{"formula": "Ir6CrNb", "sg": "No. 123", "xc": "LDA+SOC", "net magnetic moment μ [μB/atom]": 0.14}
{"formula": "CTe2", "sg": "Pbcn", "xc": "rSCAN", "theoretical min. direct gap [eV]": 0.973}